Computed values

optPBE-vdW gives HfSi2GeO8 [Cmm2] an E_form of -2.66 eV/atom.
GAM gives ordered Sc₀.₅Al₀.₅N [R-3m] (pressure: 5 GPa) (remark: without LO-TO splitting) a highest Γ-point phonon frequency of 665 cm⁻¹.
r²SCAN+SOC predicts that ordered Hf₀.₅Zr₂.₅Rh₂Cu [I4mm] has an average DOS within approximately ±0.4 eV of the Fermi level of 0.789 states/eV per atom.
PBEsol predicts that CdLa₂SiO₆ [R-3] has an E_form of -2.82 eV/atom.
DD-r²SCANH gives BaPbCdO₂Cl₂ [Cm] (constrained to the SrPbCdO₂Cl₂ lattice) a calculated E_gap of 4.89 eV.
PBEsol+D3(BJ) predicts that Cd₃Al₃Sb₃SO₂ [Cm] (remark: doubtful: it includes the strain energy of another functional's geometry) has an E_form of -0.55 eV/atom.
PET-MAD-S 1.6 (machine-learned potential) gives Au₂CaSiS₄ [Pmn2₁] (remark: without LO-TO splitting) a highest Γ-point phonon frequency of 537 cm⁻¹.
MACE-MPA-0 (machine-learned potential) predicts that ordered Rb₀.₅K₀.₅MgSb [P4mm] has a stiffness matrix element C44 of 11.82 GPa, a Poisson's ratio (Voigt–Reuss–Hill average) of 0.250, a polycrystalline P-wave velocity of 3.407 km/s, a vt (polycrystal) of 1.968 km/s and a Debye temperature from elastic constants of 200.9 K.
PBEsol predicts that Cs₂RbTlCl₄ [I4/mmm] (remark: doubtful: the cell and its end members may not have kept one structure) has a Rb₃TlCl₄–Cs₃TlCl₄ mixing energy (I4/mmm endmembers as reference) of 10.11 meV per atom.
r²SCAN+D4 gives TlSiS₃ [P-31m] (under biaxial strain of +0.5% in the (0001) plane) an energy relative to the unstrained structure of 0.415 meV per atom and a half-trace of the in-plane stress tensor (compression negative) of 0.652 GPa.
HSE06 predicts that Nb₃CrC₄ [Pm-3m] (+2% equibiaxial strain in (001), other strain components zero) has a calculated E_gap of 0.00 eV.
r²SCAN predicts that Al2BP2As [I-4m2] (-2.4% biaxial strain in the (001) plane, other dimensions held) has an energy relative to the unstrained structure of 15.20 meV per atom and a half-trace of the in-plane stress tensor (compression negative) of -5.848 GPa.
HISS predicts that Ta2V2Si4Sb3P [I4mm] has an average volume per atom of 16.1 Å^3/atom.
PBEsol predicts that rhombohedral LaAlO3 [R-3c] (+2.4% biaxial strain in the (10-10) plane, other dimensions held) has an energy relative to the unstrained structure of 15.09 meV per atom and a half-trace of the in-plane stress tensor (compression negative) of 9.640 GPa.
r²SCAN gives wurtzite BeS (remark: without LO-TO splitting) a highest Γ-point phonon frequency of 606 cm⁻¹.
LAK predicts that SnHfO₃ [R3m] has an average volume per atom of 14.6 Å^3/atom.
PBEsol predicts that ordered Mg₀.₅Cd₀.₅Ag [Fm-3m] has an electron-phonon coupling strength λ of 0.278 and an electron mean free path at 300 K of 21.61 nm.
r²SCAN predicts that MoNiSn [P63/mmc] has an E_form of 0.12 eV/atom.
PET-OMAD-S (machine-learned potential) gives LiRhPdZn [F-43m] an average volume per atom of 12.9 Å^3/atom.
r²SCAN gives shirokshinite (K₀.₅Na₀.₅MgSi₂O₅F) a lowest ω_opt(Γ) (< 0 if imaginary) of 75.11 cm⁻¹, a direction-averaged optical dielectric constant of 2.368 and a n∞ (orientational average) of 1.539.
PBEsol gives Ba₂V₃O₉ [P2₁] (remark: without LO-TO splitting) a highest Γ-point phonon frequency of 913 cm⁻¹.
PBEsol gives K₂Ca₂SbBi [P4mm] an E_form of -0.75 eV/atom.
PBEsol gives Mo₄Ag [I4/m] a ρ0 × λ (∥ c) of 8.053 10⁻¹⁶ Ω m², a Poisson's ratio (Voigt–Reuss–Hill average) of 0.365, a polycrystalline P-wave velocity of 5.602 km/s, a vt (polycrystal) of 2.582 km/s and a Debye temperature from elastic constants of 346.3 K.
vdW-DF-cx gives IrAu3 [Pm-3m] an E_form of 0.38 eV/atom.